r2SCAN on r2SCAN+rVV10 geometries run on Ru(0001), with a quarter layer of O in hcp hollows (2×2), surface Ru atom (bonded to 9 Ru, and to N of the adsorbate; 1.1 Å below the adsorbate-free surface's top heavy atom; one of 2 alike) beside intact adsorbed Mo(NMe2)4, coverage 0.99 per nm² (remark: partly dissociated, with a bond stretched by over 18%) finished: Bader charge of Ru (ground state) = 0.16 e, Bader charge of Ru (with the core hole, counting its charge) = -0.14 e